Ti2InN MAX phase, at 9 GPa
functional: PBEsol
lattice constant a: 2.997 Å
unit-cell parameter c: 13.69 Å
volumetric mass density: 7.006 g/cm3
mean nearest-neighbor separation: 2.263 Å
minimum first-shell distance around N: 2.054 Å
longest N bond length in the first coordination shell: 2.054 Å
observed: Ti2InN (hexagonal, P63/mmc) at ambient pressure: a = 3.07, c = 13.97 Å, density 6.54 g/cm³ (X-ray density)

ordered Cd0.5Zn0.5O (space group P3m1)
functional: r²SCAN
lattice constant a: 3.395 Å
unit-cell parameter c: 22.55 Å
volumetric mass density: 6.193 g/cm3
mean nearest-neighbor separation: 2.043 Å
minimum first-shell distance around O: 1.942 Å
longest O bond length in the first coordination shell: 2.213 Å

ScInAlGaN4 (space group Imma), -1.6% biaxial strain in the (010) plane
functional: PBEsol
lattice constant a: 6.039 Å
unit-cell parameter b: 6.284 Å
unit-cell parameter c: 8.539 Å
volumetric mass density: 6.406 g/cm3
mean nearest-neighbor separation: 2.100 Å
minimum first-shell distance around In: 2.217 Å

Y2InGaO6 (space group P-6m2), +1% biaxial strain in the (0001) plane
functional: PBEsol
lattice constant a: 3.626 Å
unit-cell parameter c: 11.67 Å
volumetric mass density: 5.727 g/cm3
mean nearest-neighbor separation: 2.062 Å
minimum first-shell distance around Ga: 1.847 Å
longest Ga bond length in the first coordination shell: 2.093 Å

In2AlAs2Sb (space group P3m1)
functional: PBEsol
lattice constant a: 4.311 Å
unit-cell parameter c: 10.59 Å
volumetric mass density: 5.147 g/cm3
mean nearest-neighbor separation: 2.584 Å
minimum first-shell distance around In: 2.636 Å
longest In bond length in the first coordination shell: 2.806 Å

erbium niobate (space group I-4m2), +2% biaxial strain in the (001) plane
functional: PBEsol
lattice constant a: 4.073 Å
unit-cell parameter c: 10.55 Å
volumetric mass density: 6.150 g/cm3
mean nearest-neighbor separation: 2.014 Å
minimum first-shell distance around Nb: 1.944 Å
longest Nb bond length in the first coordination shell: 2.052 Å

TiNiSi2 (space group P4/mmm), -1.5% biaxial strain in the (110) plane
functional: PBEsol
lattice constant a: 3.766 Å
unit-cell parameter c: 3.444 Å
volumetric mass density: 5.534 g/cm3
mean nearest-neighbor separation: 2.552 Å
minimum first-shell distance around Si: 2.552 Å
longest Si bond length in the first coordination shell: 2.699 Å

NiSbTe4 (space group P2/m)
functional: PBE+D3(BJ)
lattice constant a: 5.256 Å
unit-cell parameter b: 3.994 Å
unit-cell parameter c: 7.408 Å
volumetric mass density: 7.384 g/cm3
mean nearest-neighbor separation: 2.697 Å
β (conventional cell): 92.53 °

ZrTiO4 (space group Cmmm)
functional: PBE
lattice constant a: 6.705 Å
unit-cell parameter b: 6.776 Å
unit-cell parameter c: 3.131 Å
volumetric mass density: 4.741 g/cm3
mean nearest-neighbor separation: 2.004 Å
observed: ZrTiO4 (orthorhombic, Pbcn): density 5.06 g/cm³

Ni3Cu3Sn2 (space group Pm), at 5 GPa
functional: PBEsol
lattice constant a: 4.551 Å
unit-cell parameter b: 4.219 Å
unit-cell parameter c: 5.274 Å
volumetric mass density: 9.907 g/cm3
mean nearest-neighbor separation: 2.540 Å
minimum first-shell distance around Sn: 2.595 Å

SrNi2Si2O8 (space group P-3m1)
functional: PBE+U
lattice constant a: 5.448 Å
unit-cell parameter c: 7.848 Å

Ru5Pt3 (space group P-6m2)
functional: r²SCAN
lattice constant a: 2.726 Å
unit-cell parameter c: 17.74 Å
volumetric mass density: 15.87 g/cm3
mean nearest-neighbor separation: 2.652 Å
minimum first-shell distance around Ru: 2.595 Å
longest Ru bond length in the first coordination shell: 2.747 Å

AuAlSbCl (space group R3m), at 1.5 GPa
functional: PBE
lattice constant a: 4.048 Å
unit-cell parameter c: 20.46 Å
volumetric mass density: 6.541 g/cm3
mean nearest-neighbor separation: 2.735 Å
mean bond length between the Al site and its 9 nearest neighbours: 3.122 Å

NaMg14Nb (space group P-6m2)
functional: PBEsol
lattice constant a: 6.341 Å
unit-cell parameter c: 10.16 Å
volumetric mass density: 2.142 g/cm3
mean nearest-neighbor separation: 3.065 Å
minimum first-shell distance around Nb: 3.013 Å
longest Nb bond length in the first coordination shell: 3.170 Å

Cu3In2AlO6 (space group C2/m)
functional: PBE
lattice constant a: 5.541 Å
unit-cell parameter b: 9.617 Å
unit-cell parameter c: 6.075 Å
volumetric mass density: 5.857 g/cm3
mean nearest-neighbor separation: 1.926 Å
β (conventional cell): 107.9 °

PtNi3Si4 (space group Pm), +0.5% biaxial strain in the (001) plane
functional: PBEsol
lattice constant a: 5.256 Å
unit-cell parameter b: 3.425 Å
unit-cell parameter c: 5.657 Å
volumetric mass density: 7.883 g/cm3
mean nearest-neighbor separation: 2.305 Å
minimum first-shell distance around Ni: 2.245 Å

LiAgCl2 (space group P4/mmm)
functional: PBEsol
lattice constant a: 3.269 Å
unit-cell parameter c: 6.630 Å
volumetric mass density: 4.354 g/cm3
mean nearest-neighbor separation: 2.825 Å

ZnN4H8Br2 (space group C2/m), -1% biaxial strain in the (001) plane
functional: r²SCAN
lattice constant a: 9.216 Å
unit-cell parameter b: 8.175 Å
unit-cell parameter c: 4.193 Å
volumetric mass density: 3.150 g/cm3
mean nearest-neighbor separation: 1.300 Å
minimum first-shell distance around Br: 2.529 Å

Mn2GaSi (space group Pmn21), no spin
functional: PBE
lattice constant a: 3.968 Å
unit-cell parameter b: 5.364 Å
unit-cell parameter c: 4.634 Å
volumetric mass density: 6.992 g/cm3
mean nearest-neighbor separation: 2.364 Å

Co2Pd2SiGe (space group P-6m2), at 4 GPa
functional: PBE
lattice constant a: 4.033 Å
unit-cell parameter c: 5.403 Å
volumetric mass density: 9.411 g/cm3
mean nearest-neighbor separation: 2.441 Å
mean bond length between the Pd site and its 14 nearest neighbours: 2.693 Å

Cd3ZnS2Se2 (space group R3m), -3% biaxial strain in the (11-20) plane
functional: PBEsol
lattice constant a: 4.060 Å
unit-cell parameter c: 39.65 Å
volumetric mass density: 5.336 g/cm3
mean nearest-neighbor separation: 2.461 Å
minimum first-shell distance around Se: 2.575 Å
longest Se bond length in the first coordination shell: 2.591 Å

ZrTiNi2Si4 (space group Pm), +4.5% biaxial strain in the (010) plane
functional: LDA
lattice constant a: 5.279 Å
unit-cell parameter b: 3.647 Å
unit-cell parameter c: 5.771 Å
volumetric mass density: 5.512 g/cm3
mean nearest-neighbor separation: 2.407 Å
minimum first-shell distance around Ni: 2.317 Å

copper gallium selenide (space group P4/mmm), -3% uniaxial strain along [001]
functional: PBEsol
lattice constant a: 3.728 Å
unit-cell parameter c: 5.010 Å
volumetric mass density: 6.945 g/cm3
mean nearest-neighbor separation: 2.505 Å
minimum first-shell distance around Cu: 2.505 Å
longest Cu bond length in the first coordination shell: 2.636 Å
observed: unstrained CuGaSe2 (chalcopyrite, I-42d): density 5.56 g/cm³

Ta2O4S (space group C2/m), at 6 GPa
functional: PBEsol
lattice constant a: 8.350 Å
unit-cell parameter b: 7.333 Å
unit-cell parameter c: 5.722 Å
volumetric mass density: 5.515 g/cm3
mean nearest-neighbor separation: 1.936 Å
minimum first-shell distance around O: 1.836 Å

Sn5ZnO6 (space group Pmm2)
functional: PBE+D3(BJ)
lattice constant a: 3.826 Å
unit-cell parameter b: 11.61 Å
unit-cell parameter c: 4.712 Å
volumetric mass density: 5.987 g/cm3
mean nearest-neighbor separation: 2.159 Å

BiSbTe3 (space group C2)
functional: LDA
lattice constant a: 11.02 Å
unit-cell parameter b: 7.805 Å
unit-cell parameter c: 7.688 Å
volumetric mass density: 7.551 g/cm3
mean nearest-neighbor separation: 2.934 Å
β (conventional cell): 108.3 °

calcium tungsten oxide (space group I41/a), -1% biaxial strain in the (001) plane
functional: PBE
lattice constant a: 5.243 Å
unit-cell parameter c: 11.58 Å
volumetric mass density: 6.008 g/cm3
mean nearest-neighbor separation: 1.909 Å
minimum first-shell distance around O: 1.797 Å
longest O bond length in the first coordination shell: 1.797 Å
observed: unstrained CaWO4 (scheelite, I41/a): a = 5.24, c = 11.38 Å, density 6.062 g/cm³

W2Mo2SeTe7 (space group Pm)
functional: rev-vdW-DF2
lattice constant a: 6.296 Å
unit-cell parameter b: 3.461 Å
unit-cell parameter c: 14.03 Å
volumetric mass density: 8.343 g/cm3
mean nearest-neighbor separation: 2.707 Å
β (conventional cell): 94.45 °

YScAl2N4 (space group Pmm2), -3% biaxial strain in the (001) plane
functional: PBE
lattice constant a: 2.987 Å
unit-cell parameter b: 4.454 Å
unit-cell parameter c: 6.280 Å
volumetric mass density: 4.847 g/cm3
mean nearest-neighbor separation: 2.082 Å
minimum first-shell distance around N: 2.002 Å

HgCdC2O6 (space group R-3), +1.5% biaxial strain in the (0001) plane
functional: PBE
lattice constant a: 5.143 Å
unit-cell parameter c: 16.51 Å
volumetric mass density: 5.705 g/cm3
mean nearest-neighbor separation: 1.519 Å
minimum first-shell distance around Hg: 2.436 Å
longest Hg bond length in the first coordination shell: 2.436 Å

Ba2Pd7Hg3O14 (space group C2/m), +1.2% uniaxial strain along [001]
functional: PBE
lattice constant a: 10.72 Å
unit-cell parameter b: 6.389 Å
unit-cell parameter c: 11.11 Å
volumetric mass density: 8.058 g/cm3
mean nearest-neighbor separation: 2.095 Å
minimum first-shell distance around Hg: 2.052 Å

STO (space group Imma), -1% uniaxial strain along [100]
functional: PBEsol
lattice constant a: 5.453 Å
unit-cell parameter b: 7.794 Å
unit-cell parameter c: 5.538 Å
volumetric mass density: 5.178 g/cm3
mean nearest-neighbor separation: 2.077 Å
minimum first-shell distance around Ti: 1.948 Å
observed: unstrained SrTiO3 (Pm-3m): density 5.122 g/cm³ (293 K)